DFT results

compound	symmetry	functional	result
Ti<sub>2</sub>AgAl	P4/mmm, #123	r2SCAN meta-GGA	states at the Fermi level per eV per atom of its element (Ti 3d) 0.92; states at the Fermi level per eV per atom of its element (Ag 4d) 0.072; states at the Fermi level per eV per atom of its element (Al 3p) 0.14
Ca2ZnPtO6	P21/c	r2SCAN meta-GGA	states at the Fermi level per eV per atom of its element (Ca 3d) 0.055; states at the Fermi level per eV per atom of its element (Zn 3d) 0.082; states at the Fermi level per eV per atom of its element (Pt 5d) 1.33; states at the Fermi level per eV per atom of its element (O 2p) 0.43
MnCoNiSi	F-43m	r2SCAN meta-GGA	states at the Fermi level per eV per atom of its element (Mn 3d) 0.26; states at the Fermi level per eV per atom of its element (Co 3d) 0.20; states at the Fermi level per eV per atom of its element (Ni 3d) 0.46; states at the Fermi level per eV per atom of its element (Si 3p) 0.22
Zr<sub>3</sub>TaC<sub>2</sub>N<sub>2</sub>	R-3m, #166	r2SCAN meta-GGA	states at the Fermi level per eV per atom of its element (Zr 4d) 0.43; states at the Fermi level per eV per atom of its element (Ta 5d) 0.45; states at the Fermi level per eV per atom of its element (C 2p) 0.13; states at the Fermi level per eV per atom of its element (N 2p) 0.12
Y2InGa2	P4/mbm	r2SCAN meta-GGA	states at the Fermi level per eV per atom of its element (Y 4d) 0.82; states at the Fermi level per eV per atom of its element (In 5s) 0.054; states at the Fermi level per eV per atom of its element (In 5p) 0.19; states at the Fermi level per eV per atom of its element (Ga 4s) 0.039; states at the Fermi level per eV per atom of its element (Ga 4p) 0.40
Y<sub>4</sub>GaTe<sub>2</sub>Se	P2/m, #10	r2SCAN+rVV10	states at the Fermi level per eV per atom of its element (Y 4d) 0.54; states at the Fermi level per eV per atom of its element (Ga 4s) 0.003; states at the Fermi level per eV per atom of its element (Ga 4p) 0.32; states at the Fermi level per eV per atom of its element (Te 5s) 0.003; states at the Fermi level per eV per atom of its element (Te 5p) 0.085; states at the Fermi level per eV per atom of its element (Se 4p) 0.043
Ni<sub>2</sub>TiGe	Fm-3m, #225	r2SCAN meta-GGA	states at the Fermi level per eV per atom of its element (Ni 3d) 0.51; states at the Fermi level per eV per atom of its element (Ti 3d) 0.78; states at the Fermi level per eV per atom of its element (Ge 4s) 0.016; states at the Fermi level per eV per atom of its element (Ge 4p) 0.19
V<sub>5</sub>Mo<sub>7</sub>	C2/m, #12	r2SCAN meta-GGA	states at the Fermi level per eV per atom of its element (V 3d) 0.62; states at the Fermi level per eV per atom of its element (Mo 4d) 0.35
Sc2Pt2GeSi3	Cm	r2SCAN meta-GGA	states at the Fermi level per eV per atom of its element (Sc 3d) 0.42; states at the Fermi level per eV per atom of its element (Pt 5d) 0.16; states at the Fermi level per eV per atom of its element (Ge 4s) 0.019; states at the Fermi level per eV per atom of its element (Ge 4p) 0.17; states at the Fermi level per eV per atom of its element (Si 3p) 0.13
Li<sub>3</sub>PaNp<sub>2</sub>Te<sub>6</sub>	C2/m, #12	r2SCAN+rVV10	states at the Fermi level per eV per atom of its element (Pa 6d) 0.45; states at the Fermi level per eV per atom of its element (Pa 5f) 2.62; states at the Fermi level per eV per atom of its element (Np 6d) 0.62; states at the Fermi level per eV per atom of its element (Np 5f) 0.32; states at the Fermi level per eV per atom of its element (Te 5s) 0.005; states at the Fermi level per eV per atom of its element (Te 5p) 0.054
CuP	Cmcm, #63	r2SCAN meta-GGA	states at the Fermi level per eV per atom of its element (Cu 3d) 0.12; states at the Fermi level per eV per atom of its element (P 3p) 0.31
Ca<sub>3</sub>LuTi<sub>4</sub>O<sub>12</sub>	Pm, #6	r2SCAN+U	states at the Fermi level per eV per atom of its element (Ca 3d) 0.015; states at the Fermi level per eV per atom of its element (Lu 5d) 0.018; states at the Fermi level per eV per atom of its element (Lu 4f) 0.001; states at the Fermi level per eV per atom of its element (Ti 3d) 0.72; states at the Fermi level per eV per atom of its element (O 2p) 0.023